Calculated properties

Within PET-OMat-S (machine-learned potential), Ba2Fe2OS2F2 (I4/mmm) (-3.6% uniaxial strain along [001], other dimensions held) is found to have a strain energy of 6.696 meV per atom and a stress along the uniaxial loading direction (positive for tension) of -3.248 GPa. Within DFT (PBEsol), rhombohedral antimony (+1% uniaxial strain along [11-20]) is found to have a strain energy of 0.449 meV per atom and a stress along the uniaxial loading direction (positive for tension) of 0.598 GPa.